Simulation summary

Task: estimate the rev-vdW-DF2 result for SnZr3Se6Te2 [P1, triclinic].
Answer: density 5.577 g/cm³, mean distance to the nearest neighbour 2.710 Å, lattice constant a 6.684 Å, lattice constant b 7.732 Å, lattice constant c 7.829 Å and mean distance from Zr to its 6 nearest neighbours 2.762 Å

Q: What does PET-OMat-S (machine-learned potential) give for Ca3STe2 [P6_3/mmc, hexagonal]?
A: The bulk modulus is 41 GPa.

Q: What does MS-B86bl give for Cu5Pt4Co [P-1, triclinic] (remark: doubtful: it includes the strain energy of another functional's geometry)?
A: The formation energy is -0.09 eV per atom.

Task: estimate the DFT-PBEsol result for a (11-20)-oriented surface of AlCdSbSe [R3m, rhombohedral] (10.8-Å-thick slab).
Answer: computed smallest direct gap 1.165 eV